vdW-DF2 predicts that MoOCl4 adsorbed on bare W(110) (coverage 0.88 per nm², reacted: split into MoCl2 (on W), O (on W) and 2 × Cl (on W), 1 Mo-O and 2 Mo-Cl bonds opened) has a shortest interfacial Mo-W bond, adsorbate Mo to substrate W of 2.51 Å.